Simulation summary

bare (1̄11) surface of monoclinic HfO₂, O atom (in C2F3O2; bonded to C, and to Hf of the surface; one of 2 alike) of reacted CF3COOH (split into C2F3O2 (on Hf) and H (on O)), coverage 0.76 per nm² / r²SCAN on r²SCAN+rVV10 geometries (remark: other products may be lower) / Q_Bader of O (ground state) -1.22 e / atoms-in-molecules (AIM) charge on O with the core vacancy present and its charge counted -0.71 e / Bader electrons gained by the adsorbate upon core-hole creation (overestimates the charge transfer) 0.21 / spread of the O 1s initial-state shifts across like atoms (highest minus lowest) 0.08 eV